Computed values

Crystal	System	Method	Remark	Result
Si substituting for C close to the interface of SiO2 with the polar 4H-SiC surfaces	5.8 Å into the 4H-SiC from interface 2, the C face, (000-1), of 4H-SiC against SiO2, at a site bonded to 4 Si	hybrid DFT (HSE06)	one site in one model; this method missed its lab check	vertical charge transition level (charge +1 to 0) above the valence-band maximum of 4H-SiC 0.70 eV; energy gained by relaxing the defect in charge state 0 from the geometry of charge state +1 0.38 eV; vertical charge transition level (charge 0 to +1) above the valence-band maximum of 4H-SiC 0.04 eV; energy gained by relaxing the defect in charge state +1 from the geometry of charge state 0 0.29 eV; configuration coordinate displacement ΔQ for the +1/0 transition 0.9 amu^½ Å
O vacancy near the Al2O3/4H-SiC(0001) interface	1.8 Å into the amorphous Al2O3 from interface 2, the C face, (000-1), of 4H-SiC against Al2O3, at a site bonded to 3 Al	hybrid DFT (HSE06)	one site in one model; this method missed its lab check; includes rebonding	vertical charge transition level (charge +1 to 0) above the valence-band maximum of 4H-SiC 2.37 eV; energy gained by relaxing the defect in charge state 0 from the geometry of charge state +1 1.19 eV; configuration coordinate displacement ΔQ for the +1/0 transition 8.1 amu^½ Å